Calculated properties

* α-cristobalite SiO2(101) with 4.9 single silanols per nm², band of the O-C stretch of CH3 bonded to O (mixed with the skeletal bend at Si bonded to C and three O; 2 modes per cell) at the reacting site after the step O-H* + SiPh(OMe)3 → O-SiPh(OMe)2* + MeOH, 1.6 nm² cell: rev-vdW-DF2 (remark: such values missed their lab check in r2SCAN+rVV10; the product may have lower forms) intensity-weighted average harmonic wavenumber 1055 1/cm